Crystal; System; Theory; Remark; Arrhenius activation energy at 250 °C, relative to the adsorbed state [eV]; log10[k(250 °C)/s⁻¹] for the adsorbed precursor state reacting; lg(k_rev/s⁻¹), T = 250 °C; log10 of the reaction probability per impingement at T = 250 °C
α-cristobalite SiO2(101) surface with 4.9 NH2 groups per nm²; reaction N-H* + HfCl4 → N-HfCl3* + HCl, cell footprint 1.63 nm², gas pressure set to 10 Pa; transition-state theory on rev-vdW-DF2//r2SCAN+rVV10; "this method missed its lab check on sticking probabilities; the slab has a lower form; the surface is metastable, as it has a lower form"; 1.00; 1.9; 11.7; -3.0